1. scheelite-type SrWO4, substitutional tellurium on the tungsten site, substituted fraction x = 1/10: PBEsol (remark: doubtful: two programs disagree under PBEsol) substitution energy E_sub 5.5 eV
2. rock-salt GaTe, substitutional antimony on the gallium site, substituted fraction x = 1/16: r2SCAN (remark: doubtful) substitution energy E_sub 0.6 eV
3. L10 NbIr, substitutional rhenium on the iridium site, substituted fraction x = 1/16: PBEsol substitution energy E_sub 1.6 eV
4. GeSi4C4Sn in Cm, substitutional aluminum on the germanium site, substituted fraction x = 1/5: PET-MAD-S 1.6 (machine-learned potential) substitution energy E_sub 0.4 eV
5. MAX-phase Mo2GaC, substitutional antimony on the molybdenum site, substituted fraction x = 1/16: PET-MAD-S 1.6 (machine-learned potential) substitution energy E_sub 3.3 eV
6. KAsSe2 in Cc, substitutional sulfur on the selenium site (site 2 of 4), substituted fraction x = 1/16: PET-OMat-S (machine-learned potential) substitution energy E_sub -0.1 eV
7. LaGa6 in P4/nbm, substitutional indium on the gallium site (5-fold site), substituted fraction x = 1/24: LDA (remark: doubtful: it includes the strain energy of another functional's geometry) substitution energy E_sub 0.2 eV
8. A15 Mo3Sn in Pm-3n, Cu substituting for Mo, 1 in 24: rev-vdW-DF2 (remark: doubtful: it includes the strain energy of another functional's geometry) substitution energy E_sub 1.1 eV